ZrSi2O6 in C2/c, (110) surface by r2SCAN meta-GGA -> surface energy σ 0.96 J/m^2
Sn2GeO6 in P42/mnm, temperature: 300 by r2SCAN meta-GGA -> r2SCAN Boltzmann-transport lattice thermal conductivity κl along the best-conducting direction at 300 K 31.86 W/(m K), κL (avg., isotopically pure, 300 K, r2SCAN-BTE) 29.95 W/(m K), Γ_4ph/Γ_total of heat-carrying phonons at 300 K (r2SCAN, BTE) 2.8 %, κ-weighted median phonon MFP (r2SCAN, BTE, 300 K) 79.8 nm, lattice thermal conductivity κa at 300 K from r2SCAN BTE calculations 26.92 W/(m K), lattice thermal conductivity along the b axis at 300 K (BTE, r2SCAN) 26.92 W/(m K)
PbSe₄ in P1 by DEVSIM on a coarser mesh, from AMSET on HSE06's bands -> NMOS drive current in the ring oscillator 619 μA/μm, on-state current ION of the ring's p-channel transistor 502 μA/μm
Ru7IrO16 in Immm by r2SCAN, from the optical spectrum -> ħω_p (Drude) 2.30 eV
Bi2Hg4TaO3F7 in Pc, wavelength: 633, thickness: 10 by r2SCAN+rVV10 -> minimum plasma energy over polarizations 0.02 eV, ratio of the two largest principal plasma energies (smaller/larger) 0.58, width of the transparency window above the lowest plasmon 1.88 eV, optical reflectivity at a wavelength of 633 nm 46 %, plasmonic FOM (−Re ε/Im ε) at 633 nm 0.00, L* 71
AgPdMg₂ in Fm3̄m by r2SCAN meta-GGA -> spectral bandwidth of optical hyperbolicity 0.00 eV, CIE 1976 a,b chroma 18, L* 86, CIELAB red–green component 16, CIELAB b* 9, minimum plasma energy over polarizations 8.31 eV
V₂Cu₅O₈ in P2₁/c by r2SCAN+U (remark: the magnetic order is undecided) -> net magnetization 0.07 μB/atom
CuAlGe2N4 in Pc by r2SCAN+rVV10 -> G-modulus 104 GPa, elastic modulus (E) 266 GPa
Pd₅BH₄ in C2/m by r2SCAN meta-GGA -> logarithmic average phonon frequency ω_log 22.2 meV, r2SCAN London penetration depth λL in the clean limit 41 nm, ξ0 (clean limit, r2SCAN) 647 nm, r2SCAN superconducting gap anisotropy on the Fermi surface 39 %, λ⟨ω²⟩ (r2SCAN) 1822 meV²
Al₃Re₄(1 1 0) surface in I4/mmm by r2SCAN meta-GGA -> surface energy σ 2.12 J/m^2
PaCe₃Ba₃KAs₈ in R3̄m, temperature: 600, bands: hse06, carriers: holes, doping: 19 by r2SCAN's bands fitted to HSE06's (with spin-orbit coupling) -> bandgap of the input band structure (HSE06 with SOC) 1.09 eV
SnSbSe₃ in P2₁/m by r2SCAN+rVV10 -> formation energy -0.31 eV per atom
Al₂Co₄MnSc in I4₁/amd by r2SCAN meta-GGA -> G-modulus 101 GPa, elastic modulus (E) 248 GPa
WO2 in P63/mmc, start: r²SCAN by G₀W₀@r2SCAN -> minimum direct band gap Eg (G0W0 on r2SCAN) 2.45 eV, difference between the direct and fundamental band gaps (G0W0 from r2SCAN) 0.66 eV
Be₂LiCsI₆ in P1 by r2SCAN+rVV10 -> crystal density 4.32 g/cc, E_compound − E_competing phases -3 meV/atom, cohesion energy 2.93 eV per atom
ZnCdO₂ in Pna2₁ by r2SCAN, at 0 K, by one route -> spontaneous electric polarisation (Ps) 73.1 μC cm⁻²